First-principles data

Crystal & Symmetry & Case & Theory & Remark & Highest power factor normalised by the relaxation time at 300 K [×10¹⁰ W/(m K² s)] & Highest power factor normalised by the relaxation time at 600 K [×10¹⁰ W/(m K² s)] & Highest power factor normalised by the relaxation time at 900 K [×10¹⁰ W/(m K² s)] \\
\hline
triclinic AuCu$_{3}$S$_{2}$ & P1, triclinic & hole-type charge carriers & r²SCAN + SOC & The undoped crystal's own electrons and holes change the coefficient by 10 μV/K or more up to 10¹⁸ per cm³ at 600 K and up to 10¹⁹ at 900 K, and the second set's often at heavier doping and lower temperature too. Those values, of which some even have their sign reversed, hang on the gap, and on giving electrons and holes the same relaxation time. r2SCAN usually makes a gap too narrow. HSE06 gives these bands a gap of 1.12 eV & 4.4 & 16 & 32 \\
huntite CaMg$_{3}$C$_{4}$O$_{12}$ & - & hole-type charge carriers & r²SCAN + SOC & The holes are so heavy that they may hop rather than move in bands, which the calculation assumes & 1.4 & 0.80 & 1.2 \\